Crystal & Space group & Case & Functional & Remark & Result \\
\hline
Mn-Fe-Co compound Mn$_3$FeCo$_4$ & #123 & - & r2SCAN & - & average volume per atom 11.5 A^3/atom \\
ZrCu4Si3 & P4/mmm & - & r2SCAN & - & calculated band-gap energy 0.00 eV \\
Li$_3$VS$_4$ (lithium vanadium sulfide) & #121 & - & r2SCAN & - & average volume per atom 20.6 A^3/atom \\
MgBe$_2$Se$_3$ (magnesium beryllium selenide) & #36 & - & an optimally tuned hybrid (PBE-based) & - & tuned short-range exact-exchange mixing parameter 41.9 %; Wannier spread Ω of the orbital used for tuning 2.19 Å² \\
AgCuHgGeSe$_4$ & #82 & - & r2SCAN+rVV10 & - & average volume per atom 24.4 A^3/atom \\
ordered Mg$_{0.4}$Cd$_{0.6}$Se & #119 & - & G₀W₀@r2SCAN, before the exciton & - & calculated QP gap E$_g$ (G₀W₀, no e–h interaction) 2.64 eV \\
Ti2CuSb3 & P-4m2 & - & r2SCAN+rVV10 & - & bulk modulus B 105 GPa \\
Y$_2$CoSi$_2$ (yttrium cobalt silicide) & #12 & - & r2SCAN+rVV10 & - & mass density 5.19 g cm⁻³; ΔE vs. competing phases 19 meV per atom; cohesive energy E$_c$ 5.44 eV atom⁻¹; D(E$_F$) 0.52 per eV per atom \\
CaMgGeO4 & Pnma & - & r2SCAN & - & shear modulus of elasticity 55 GPa; Young's modulus (Y) 139 GPa \\
epsilon-Fe2N-type V$_2$C & - & - & r2SCAN & - & shear modulus of elasticity 134 GPa; Young's modulus (Y) 345 GPa \\
RbNbS$_3$ (rubidium niobium sulfide) & #36 & - & r2SCAN with the gap of HSE06, with independent particles & - & Im(ñ) of the film at 365 nm 0.87; real part of the film's complex refractive index at 365 nm 2.84 \\
MgIn$_2$GeN$_4$ & #31 & temperature: 300 & Boltzmann equation in r2SCAN+rVV10 & - & isotropic average of the lattice thermal conductivity tensor at 300 K (Boltzmann transport, r2SCAN meta-GGA) 45.97 W/(m K); lattice thermal conductivity along the least conductive direction at 300 K (BTE, r2SCAN) 43.07 W/(m K); ratio of maximum to minimum directional lattice thermal conductivity at 300 K from the Boltzmann transport equation with the r2SCAN functional 1.17; mean fractional phonon linewidth ⟨Γ/ω⟩ at T = 300 K from vdW-corrected r²SCAN 0.4 %; off-diagonal share of the lattice thermal conductivity at 300 K from r2SCAN Boltzmann transport 0.25 % \\
Ac-In compound AcIn$_4$ & #74 & - & r2SCAN+rVV10 & - & degree of current spin polarization (negative when minority-spin dominated) 0.00 %; √⟨v_F²⟩ 6.44 10⁵ m/s; smallest principal plasma frequency 3.81 eV; product of bulk resistivity and electron mean free path 19.7 10⁻¹⁶ Ω m²; minimum ρλ over the transport axes 16.8 10⁻¹⁶ Ω m²; ρλ along the worst axis 22.1 10⁻¹⁶ Ω m² \\
BaNi$_2$P$_3$ (barium nickel phosphide) & #63 & - & linear response in r2SCAN & - & EPC constant λ (r2SCAN, SOC-corrected where applicable) 0.35 \\
GeSe$_2$ & #122 & - & a calculation of effective masses (r2SCAN on HSE06's structure, without spin-orbit coupling) & - & abs(E$_c$↑ − E$_c$↓) 0.00 eV; vertical energy gap from the conduction band edge to the next band up 0.11 eV; smallest energy separation to the next band among states near the valence band maximum 0.29 eV; minimum eigenvalue of the hole effective-mass tensor 0.61 mₑ; maximum eigenvalue of the hole effective-mass tensor 1.11 mₑ; absolute VBM offset between spin channels 0.00 eV \\
Ba-Ni-Ag compound Ba$_6$NiAg$_2$ & #14 & - & r2SCAN+rVV10 & the magnetic order is undecided & magnetic moment per atom 0.07 μB per atom \\